DFT results

Task: estimate the LAK on r2SCAN geometries result for a Ga atom (neighbours O at 1.81, 1.81 and 1.89 Å; nearest metal Zn at 3.01 Å; 1.77 Å from the defect) with the most spin in its sphere at an O vacancy (charge +1; the missing O was bonded to 1 In, 1 Ga and 1 Zn; nearest metals Ga at 1.8 Å, Zn at 1.9 Å, In at 2.4 Å, Zn at 3.3 Å and Zn at 3.4 Å) in amorphous In-Ga-Zn oxide (In:Ga:Zn = 2:1:2) (remark: not checked against measurements; a learned potential made the glass; the isotropic part lacks core polarization; this form is never the stable one in HSE06).
Answer: isotropic hyperfine parameter for ⁶⁹Ga 710 MHz, ⁶⁹Ga hyperfine tensor principal component with the smallest absolute value 655 MHz, ⁶⁹Ga hyperfine coupling A_yy (intermediate-magnitude principal value) 659 MHz and ⁶⁹Ga hyperfine principal value (largest in magnitude) 815 MHz

Q: What does B2GP-PLYP-D3(BJ)//ωB97X-D3(BJ) give for the capture of a free electron by vapor-phase WO(OH)2 with dissociation to WO(OH)⁻ + OH (remark: not checked against measurements; a ground state's spin is unsure)?
A: The minimum energy thermochemically required for the reaction at 0 K is 3.98 eV.

Q: What does transition-state theory on ωB97M-V//r2SCAN+rVV10 give for the reaction [C4H10O3P]* + Ru(dmbd)(CO)3 → [C4H10O3P]Ru(dmbd)(CO)2* + CO (Ru(dmbd)(CO)3 = tricarbonyl(2,3-dimethylbutadiene)ruthenium) at a full inhibitor layer of butylphosphonic acid (bound by BuPO3H2 + OH* → PC4H10O3* + H2O; 3.4 per nm²) on amorphous SiO2 surface with an OH density of 4.1 nm⁻² (1.45 nm² surface unit cell, gas-phase pressure of 10 Pa) (remark: not checked against measurements; one patch of a glass that a learned potential made; the slab has a lower form; with estimated vibrations)?
A: The Arrhenius activation energy for desorption of the gaseous product at 250 °C is 0.22 eV and the log10(k_des/s⁻¹) of the gaseous product at 250 °C is 11.0.

Task: estimate the harmonic transition-state theory on optB88-vdW//rev-vdW-DF2 result for CH2NC(ads) → CH2(ads) + CN(ads) on δ-Ni2Si(100) with Ni termination, axes b < a < c (remark: the same calculation in rev-vdW-DF2 missed its lab check on barriers).
Answer: base-10 logarithm of the forward reaction rate constant in s⁻¹ at 200 °C 4.8, base-10 logarithm of the forward reaction rate constant in s⁻¹ at 300 °C 6.2, base-10 logarithm of the forward reaction rate constant in s⁻¹ at 400 °C 7.1 and log10 of the reverse rate coefficient in s⁻¹ per surface site at 300 °C, for unit coverages of the reacting species 2.9